First-principles data

- tetragonal Y2PdAu3Al4 (P-4m2), Fe replacing Pd, 1 in 4: PBEsol electronic DOS in a window of about ±0.4 eV centered on the Fermi energy 0.520 states/eV per atom, spin polarisation near the Fermi level -4.59 %, total spin magnetic moment of the cell 1.91 μB, maximum atom-resolved spin moment 2.003 μB
- tetragonal Y2ScGa9 (P4/mmm), neutral Y self-interstitial, 24-atom cell: HISS electronic DOS in a window of about ±0.4 eV centered on the Fermi energy 0.324 states/eV per atom
- Co3Ag2 (P3m1), Pd substituting for Ag (site 3 of 4), 8.33% Pd: r2SCAN electronic DOS in a window of about ±0.4 eV centered on the Fermi energy 0.695 states/eV per atom, spin polarisation near the Fermi level -62.92 %, total spin magnetic moment of the cell 33.98 μB, maximum atom-resolved spin moment 2.075 μB
- Ba2Au4ZnGe3 (P-4m2), neutral Au vacancy (site 1 of 3), 30-atom cell, from the pure elements: HSE06 (remark: doubtful: it includes the strain energy of another functional's geometry) E_form 0.9 eV
- Ba2IrPt3Ge4 (P-4m2), Cs substituting for Ba, 1 in 8: BEEF-vdW (remark: doubtful: it includes the strain energy of another functional's geometry) energy of substitution 2.8 eV
- orthorhombic Fe4Co3NiPt4 (Imm2): r2SCAN net magnetic moment μ 1.7 μ_B/atom
- CrTiVSe4 (P1), neutral V-on-Ti antisite, 35-atom cell: r2SCAN electronic DOS in a window of about ±0.4 eV centered on the Fermi energy 0.356 states/eV per atom, spin polarisation near the Fermi level 85.13 %, total spin magnetic moment of the cell 36 μB, maximum atom-resolved spin moment 3.236 μB
- Y6SbTe3S2 (C2/m), neutral Y interstitial, 36-atom cell: r2SCAN electronic DOS in a window of about ±0.4 eV centered on the Fermi energy 0.434 states/eV per atom
- W3MoCr2 (P4/mmm), (110) surface, 6.5 Å film: LDA work function 5.1 eV
- (010) monoclinic In2AlSb3 surface (Cm), 5.8 Å film: HSE12s+SOC (remark: doubtful: it includes the strain energy of another functional's geometry) γ_surf 0.2 J/m2
- cubic PdAl (P213), Ag replacing Pd, 1 in 16: r2SCAN electronic DOS in a window of about ±0.4 eV centered on the Fermi energy 0.213 states/eV per atom
- monoclinic Mg3Ag2Ga9 (C2/m), Pb replacing Ag, 1 in 4: r2SCAN electronic DOS in a window of about ±0.4 eV centered on the Fermi energy 0.317 states/eV per atom
- (110) monoclinic VNbO4 surface (C2/m), 3.7 Å film: N12 maximum atom-resolved spin moment 1.764 μB
- monoclinic Hf4Mn2Fe5Co (C2/m): MACE-MPA-0 (machine-learned potential) B0 161 GPa
- Sc2H2ClBr3 (P3m1), Te substituting for Br (site 3 of 3), 1 in 12: DSH calculated largest energy gap near the Fermi level 2.416 eV, calculated E_LUMO − E_HOMO 0.000 eV, total spin magnetic moment of the cell 1 μB, maximum atom-resolved spin moment 0.581 μB
- trigonal ordered In0.25Al0.75P0.625As0.375 (P3m1), neutral P vacancy defect (site 3 of 5), 48-atom cell: r2SCAN (remark: doubtful: the moment doesn't fit the electron count, so bands are partly filled on this k-mesh) calculated largest energy gap near the Fermi level 0.240 eV, calculated E_LUMO − E_HOMO 0.000 eV